When a NaCl-type MgO–CaO superlattice with (110) orientation (period of 1 + 1 cation planes, relaxed to zero stress) is calculated with r2SCAN+rVV10 (remark: not checked against measurements), the energy relative to 0.5 rock-salt MgO + 0.5 rock-salt CaO is 359.8 meV per formula unit. We ran DFT (LDA) on a rock-salt MgO supercell with 8 of its 16 Mg atoms replaced by Ca (one SQS supercell, lattice and ions fully relaxed) (remark: not checked against measurements) and found that its energy relative to 0.5 rock-salt MgO + 0.5 rock-salt CaO is 207.3 meV per formula unit.